Simulation summary

Calculations on MnCl2 in C2/m (on the lattice of MnBr2) with LDA yield a net moment of 0.00 μB/atom.
With PBEsol, we obtain for CoAg2Cu in Pmm2 (+1.5% biaxial strain in the (001) plane) a net moment of 0.40 μB/atom.
Calculations on Ta2MnFe in P4/mmm, no. 123 with PBEsol yield a net moment of 0.18 μB/atom.
With LDA, we obtain for MnBiTe3 in C2/m (+3% shear strain between [001] and [010]) a net moment of 0.00 μB/atom.
Calculations on LiReSbBi in I4/mmm, no. 139 with PBEsol (remark: doubtful) yield a net moment of 0.04 μB/atom.
Calculations on MnFePd3Co3 in Amm2, no. 38 with optB88-vdW yield a net moment of 1.53 μB/atom.
With RPBE, we obtain for Cu7MnAs4 in P-42m, no. 111 (at 1 GPa) a net moment of 0.23 μB/atom.
Calculations on ordered MnS0.8Se0.2 in R3m, no. 160 with PBE yield a net moment of 2.49 μB/atom.